crystal	symmetry	system	method	remark	result
RbKPdBr4	Pmmm	-	DD-r2SCANH	-	computed highest occupied to lowest unoccupied eigenvalue gap 4.290 eV
ordered Sc2CS0.5Te0.5	Amm2	-	r2SCAN	-	atomic volume 16.7 Å3/atom
Mg4MnPd5	P4/mmm	(110) surface plane, thickness t = 8.5 Å	HSE12s	not the ground state; doubtful: it includes the strain energy of another functional's geometry	specific surface energy 1.14 J/m^2
La3CoC4	P-1	-	WC	-	density of states N(E) averaged over approximately EF ± 0.4 eV 0.337 states/eV per atom